r2SCAN+rVV10 gives the etch step COF2(g) → COF (on 1 Ni and 1 O) + F (on 2 Ni), with the surface's Ni-O parted (COF2 breaking its C-F bond) on bare NiO(100) (1.38 nm² cell) (remark: no Hubbard U; the saddle covers only a later part of the step; the saddle covers only part of the step; the saddle may be that of another motion) a q_TS(Ni) of the reacting atom (Bader) of 1.31 e, a q_TS(O) of the reacting atom (Bader) of -1.29 e, a q_TS(C) of the reacting atom (Bader) of 2.40 e and a q_TS(F) of the reacting atom (Bader) of -0.75 e.
r2SCAN molecular dynamics predicts that one impact of a neutral 25 eV N atom on reconstructed bare β-Si3N4(0001) (incidence ⊥ surface, N 1.78 Å off the incident axis at depth 0.8 Å, Si 0.46 Å off it at depth 1.9 Å, slab T = 0 K, depth from the top host atom (+ below, − above)) (remark: one trajectory, not a mean) has a projectile KE after 0.5 fs of 25.05 eV, a projectile KE after 3.9 fs of 24.97 eV, a projectile KE after 7.3 fs of 24.46 eV, a projectile KE after 10.7 fs of 23.59 eV, a projectile KE after 14.8 fs of 8.68 eV and a projectile KE after 15.3 fs of 5.55 eV.